DFT results

Within GGA-PBE, SiO2 (C2) (+1.5% biaxial strain in the (001) plane) is found to have an E_strain of 2.650 meV per atom and a mean in-plane stress (negative in compression) of 1.800 GPa.
Ti4Co5Ni (P4/mmm) (+2.4% uniaxial strain along [100]) was studied in PET-OMat-S (machine-learned potential), where its E_strain equals 1.673 meV per atom and its axial stress under uniaxial loading (tensile positive) equals 1.474 GPa.
A freestanding sheet of CaH2O2 (biaxial in-plane strain ε = +1.5%) was studied in GGA-PBE, where its E_strain equals 1.520 meV per atom and its avg. in-plane σ2D (tension > 0) equals 0.891 N/m.
GeSi7 (Pm) (+2.4% axial strain in the [001] direction) was studied in Tersoff (force field), where its E_strain equals 5.088 meV per atom and its axial stress under uniaxial loading (tensile positive) equals 3.362 GPa.
Within MACE-MPA-0 (machine-learned potential), InScGaAlO6 (R3) (-0.75% uniaxial strain along [0001]) is found to have an E_strain of 0.451 meV per atom and an axial stress under uniaxial loading (tensile positive) of -1.766 GPa.
Ba2ZnSb2 (Ibam) ((001)-plane biaxial strain: -0.5%) was studied in GGA-PBE, where its E_strain equals 0.485 meV per atom and its mean in-plane stress (negative in compression) equals -0.437 GPa.
CdZnTe2 (R3m) (shear strain of +2.4% between the [1-100] and [0001] directions) was studied in GGA-PBEsol, where its E_strain equals 0.873 meV per atom and its tangential stress equals 0.372 GPa.
Within PET-OMAD-S (machine-learned potential), TaW4GeSi9 (I4mm) ((001)-plane biaxial strain: +1%) is found to have an E_strain of 3.692 meV per atom and a mean in-plane stress (negative in compression) of 4.239 GPa.
Within GGA-PBE, rubidium tetrachloroplatinate (P4/mmm) (+1% axial strain in the [110] direction) is found to have an E_strain of 0.200 meV per atom and an axial stress under uniaxial loading (tensile positive) of 0.200 GPa.
Si2GeO6 (C222) (+1% biaxial strain in the (010) plane) was studied in rigid-ion Morse (force field), where its E_strain equals 1.674 meV per atom and its mean in-plane stress (negative in compression) equals 1.807 GPa.
Within LDA, CdCl2 (R-3m) (+2% uniaxial strain along [11-20]) is found to have an E_strain of 1.206 meV per atom and an axial stress under uniaxial loading (tensile positive) of 0.968 GPa.
Within SevenNet-l3i5 (machine-learned potential), In2Ga2As3Sb (R3m) (+0.75% axial strain in the [0001] direction) is found to have an E_strain of 0.332 meV per atom and an axial stress under uniaxial loading (tensile positive) of 0.509 GPa.
Within GFN1-xTB (tight binding), Ga6P5As (P3m1) ((0001)-plane biaxial strain: +2%) is found to have an E_strain of 8.258 meV per atom and a mean in-plane stress (negative in compression) of 2.792 GPa.
Within LDA, WMoTe4 (P-6m2) (-1.5% biaxial strain in the (0001) plane, other dimensions held) is found to have an E_strain of 6.447 meV per atom and a mean in-plane stress (negative in compression) of -2.859 GPa.
Within LDA, ScGaO3 (P6_3/mmc) ((11-20)-plane biaxial strain: -1.2%) is found to have an E_strain of 2.945 meV per atom and a mean in-plane stress (negative in compression) of -3.645 GPa.
Within r2SCAN+D3(BJ), In2TeSe (Cm) (shear strain of +3.38% between the [001] and [010] directions) is found to have an E_strain of 2.520 meV per atom and a tangential stress of 0.726 GPa.
CsRbHfF6 (P3m1) (+1% axial strain in the [11-20] direction) was studied in GGA-PBE, where its E_strain equals 0.155 meV per atom and its axial stress under uniaxial loading (tensile positive) equals 0.249 GPa.
Within PBE+U, wurtzite zinc oxide (P6_3mc) (+0.8% axial strain in the [1-100] direction) is found to have an E_strain of 0.235 meV per atom and an axial stress under uniaxial loading (tensile positive) of 1.056 GPa.
LaPd2Ge2 (I4/mmm) (shear strain of +2.25% between the [100] and [001] directions) was studied in SevenNet-0 (machine-learned potential), where its E_strain equals 0.867 meV per atom and its tangential stress equals 0.638 GPa.
Within PBE+D3(BJ), demicheleite-(Cl) (bismuth sulfochloride) ((001)-plane biaxial strain: -1.5%) is found to have an E_strain of 1.406 meV per atom and a mean in-plane stress (negative in compression) of -0.568 GPa.
FeCo2NiB4 (Pm) (+2% axial strain in the [010] direction) was studied in GGA-PBEsol, where its E_strain equals 2.815 meV per atom and its axial stress under uniaxial loading (tensile positive) equals 6.583 GPa.
MnFeNi6 (P4/mmm) ((110)-plane biaxial strain: -0.75%) was studied in PET-OMat-S (machine-learned potential), where its E_strain equals 1.451 meV per atom and its mean in-plane stress (negative in compression) equals -2.780 GPa.
Within SevenNet-l3i5 (machine-learned potential), GeSi3O8 (C2/m) (+2% axial strain in the [001] direction) is found to have an E_strain of 2.756 meV per atom and an axial stress under uniaxial loading (tensile positive) of 5.290 GPa.
Within PET-MAD-S 1.6 (machine-learned potential), Hf3Ni2Si3 (Cmcm) ((100)-plane biaxial strain: +2.4%) is found to have an E_strain of 12.05 meV per atom and a mean in-plane stress (negative in compression) of 5.193 GPa.